vdW-DF-cx run on SiSe [Cmc21], 2D slab, 1 layer finished: E_vac − E_VBM = 5.10 eV
HSE06 run on Ba2NbN3 (001) surface [C2/c], 6.6 Å film finished: E_vac − E_VBM = 3.96 eV
OFR2 run on MgZnO2 (100) surface [P-4m2], 14.6 Å film finished: E_vac − E_VBM = 5.41 eV
WC run on GaB4As5 (100) surface [Imm2], 6.9 Å film finished: E_vac − E_VBM = 5.31 eV